Simulation summary

## InBP2 (space group R3m)
LDA results
lowest optical phonon at the zone centre (negative if imaginary): 86.58 cm⁻¹

## HfGe₂Si₃N₈ (space group C2, No. 5), (001)-plane biaxial strain: -2%
HSE06@PBE results
calculated smallest direct gap: 3.268 eV

## BaGa₂As₂ (space group P2₁/c, No. 14), (001)-plane biaxial strain: +2.4%
PBE results
longest distance from As to its first shell of neighbours: 2.632 Å
strain normal to the (001) plane: -2.317 %

## TaNbO₅ (space group Pm, No. 6), -0.75% axial strain in the [001] direction
PBE results
volume: 14 Å³/atom

## WReS₂Te₂ (space group P-6m2, No. 187)
PBE+D3(BJ) results
density of states within about 0.2 eV of the Fermi level: 0.337 states/eV per atom

## BaSrHf₂O₆ (space group P4/mmm, No. 123), under 5 GPa pressure
PBE results
electron effective mass: 0.48 m_e

## Pt₃NiSi₄ (space group Pm, No. 6), (001)-plane biaxial strain: +2%
PBE results
longest distance from Si to its first shell of neighbours: 2.806 Å
strain normal to the (001) plane: -1.882 %

## W₂MoCrC₄ (space group Pmm2, No. 25)
PBEsol results
longest distance from Cr to its first shell of neighbours: 2.120 Å

## Ti2V2Mn2FeCo (space group P4mm)
PBEsol results
density of states within about 0.2 eV of the Fermi level: 0.634 states/eV per atom
spin polarisation near the Fermi level: 27.85 %
largest spin moment on one atom: 0.547 μB

## BaScFe2O5 (space group P4/nmm)
PBE+U results
volume: 13 Å³/atom

## Ga₄P₃Sb (space group Amm2, No. 38), in the Ga₄P₃As lattice
LDA results
remark: without LO-TO splitting
highest zone-center phonon: 394 cm-1

## Ba₂Zn₃As₂O₂ (space group I4/mmm, No. 139), (100)-plane biaxial strain: -3%
PBEsol results
mean in-plane stress, positive in tension: -3.869 GPa

## tetragonal SrMoO₄, +3% axial strain in the [001] direction
PBE results
energy relative to the unstrained cell: 2.624 meV/atom
uniaxial stress, positive in tension: 2.021 GPa

## InB₇N₈ (space group Cmm2, No. 35), under 2 GPa pressure
r²SCAN+rVV10 results
electron effective mass: 0.79 m_e

## PtCoNi₆ (space group R-3m, No. 166)
PBE results
magnetic moment: 0.7 μB/atom

## CdAl (space group R-3m)
LDA results
volume: 19 Å³/atom

## RbCuTiN₂ (space group P-4m2, No. 115)
PET-OMat-S (machine-learned potential) results
lowest optical phonon at the zone centre (negative if imaginary): 62.74 cm⁻¹

## MgCdTe₂ (space group P4/mmm, No. 123)
PBE results
lowest optical phonon at the zone centre (negative if imaginary): 31.09 cm⁻¹

## NbTa₃Si₄ (space group Pmmm, No. 47), under 5 GPa pressure
PET-OMAD-S (machine-learned potential) results
volume: 15 Å³/atom

## NaLiMg₂F₆ (space group Amm2, No. 38), (100)-plane biaxial strain: +2%
PET-OMat-S (machine-learned potential) results
volume: 11 Å³/atom

## TmTbNiSb2 (space group P63mc)
PBE results
lattice constant a: 4.408 Å
lattice constant c: 14.21 Å

## Zr₃Ta₅C₈ (space group R-3m, No. 166), +0.8% axial strain in the [0001] direction
MACE-MPA-0 (machine-learned potential) results
energy relative to the unstrained cell: 1.160 meV/atom
uniaxial stress, positive in tension: 3.940 GPa

## CoPtNi2Si4 (space group Pm)
r²SCAN results
volume: 13 Å³/atom

## hexagonal Co2Ge (space group P63/mmc), at 10 GPa
WC results
density of states within about 0.2 eV of the Fermi level: 0.980 states/eV per atom